Crystal & Space group & System & Functional & Remark & ⁹¹Zr anisotropic hyperfine coupling constant b (A∥ = a + 2b) [MHz] \\
\hline
ordered Hf0.5Zr0.5O2 & #7 & (Al_Hf–W_Hf) defect complex, polar orthorhombic phase, Hf and Zr in alternate (001) planes, charge 0, spin 1/2, about C1 symmetry, nucleus: Zr with 7 O at 2.01 to 2.35 Å, 3.46 Å from the atom with the most spin & DD-PBE0 on HSE06 geometries & hardly checked against measurements for such a metal; the isotropic part lacks core polarization & 0.43 \\
monoclinic ZrO2 & #14 & (Si_Zr–O_i) defect complex, charge +1, spin 1/2, about C1 symmetry, nucleus: Zr with 8 O at 2.04 to 2.71 Å, 2.71 Å from the atom with the most spin & hybrid DFT (HSE06) & the isotropic part lacks core polarization & 0.27 \\
ZrSiO4 & #141 & (V_O–H_i) defect complex, charge 0, spin 1/2, about Cs symmetry, nucleus: Zr with 7 O at 2.14 to 2.29 Å, with the most spin & hybrid DFT (HSE06) & hardly checked against measurements for such a metal; this charge is never the stable one; the orbital term is left out, and may be large; the isotropic part lacks core polarization & -16.2 \\